{"formula": "amorphous InGaO_x (In/Ga = 1/5)", "case": "O atom (bonded to 1 In and 2 Ga; 3.40 Å from the defect) at an O vacancy holding two H (charge +2; as one H on metal and a hydroxyl; the missing O was bonded to 1 In and 2 Ga; nearest metals Ga at 1.8 Å, Ga at 1.9 Å, In at 2.3 Å, Ga at 3.1 Å and Ga at 3.3 Å)", "xc": "LAK on r2SCAN geometries", "remark": "such values missed their lab check; a learned potential made the glass", "oxygen-17 quadrupolar coupling C_Q [MHz]": 3.26}
{"formula": "bixbyite indium oxide", "case": "beryllium at the indium position, charge -1, C1 symmetry, local vibrational mode: the 2nd highest of 3 found about its light atoms", "xc": "r2SCAN meta-GGA", "kinetic energy distribution (KED) fraction for the Be atom in the defect": 0.56, "squared amplitude of the normalised mass-weighted eigenvector on one O atom at a distance of 1.62 Å from the defect Be": 0.16, "kinetic energy fraction of the mode localized on an O atom near the defect": 0.07, "squared amplitude of the normalised mass-weighted eigenvector on one O atom at a distance of 1.60 Å from the defect Be": 0.06, "angle of the mode eigenvector to a ⟨110⟩ axis at the defect's beryllium atom [°]": 12}
{"formula": "Sn on Ti's site in amorphous Ti35Al15N50", "case": "mean over sites", "xc": "PBEsol on r2SCAN geometries", "remark": "not checked against measurements; a learned potential made the glass; some hops don't start from their lowest state; some hops end in hardly any well; sites were chosen for an easy hop of the host's atom", "activation barrier for a jump into an adjacent vacant Ti site [eV]": 0.68}
{"formula": "H-terminated 4H-SiC(0001) (one H per top Si) with 9.2 H per nm² replaced by Cl", "case": "removal of one surface atom as CCl4(g), 0.98 nm² cell", "xc": "rev-vdW-DF2//r2SCAN+rVV10", "remark": "not checked against measurements; a rebuilt layer, which a real surface needn't reach; an upper bound; on the hexagonally stacked one of this polytype's two terraces", "energy of removal at the most favourable site found, using surface ligands where any are needed [eV]": 11.98}